Simulation summary

formula	space group	case	functional	result
trigonal InGaNAs	P3m1	-	r2SCAN	density of states within about 0.4 eV of the Fermi level 0.079 states/eV per atom
WMoSe2S2	P-6m2	2 + 2 superlattice	PBE+D3(BJ)	mean electron effective mass 0.50 electron masses